At the r²SCAN+rVV10 level, B2F4 (P21/c, No. 14) shows an E_f of -2.54 eV per atom.
According to r²SCAN+rVV10, trigonal AlPO4(10-10)/ferroelectric orthorhombic ZrO2(210) has a separation work of 1.29 J/m², a minimum distance across the interface d_min of 1.70 angstrom and a dipole potential step across the interface of 1.12 eV.
At the r²SCAN+rVV10 with HSE06 band edges level, cubic MgAl2O4(110) on a cubic ZrOS(110) substrate shows a VBM of the film relative to the substrate of -1.90 eV and a CBM of the film relative to the substrate of 1.89 eV.
According to r²SCAN+rVV10, γ′-Cu3Al(001)/cubic LiCl(100) (remark: this method failed a lab check: work of separation) has a separation work of 0.374 J/m².
At the r²SCAN level, PbY2TiTa2O12 (P-1, No. 2) shows an average volume per atom of 12.3 Å3/atom.
At the r²SCAN level, TaSi2/CdSe(000-1) shows a γ_int of 1.57 J/m².
At the r²SCAN+rVV10 level, a WTeS/MoSeTe van der Waals heterostructure shows an E_bind of 18.0 meV/Å^2, a d_int of 3.63 angstrom and an interlayer dipole step of 0.140 eV.
According to r²SCAN, Sc2InO (P63/mmc) has an average volume per atom of 16.8 Å3/atom.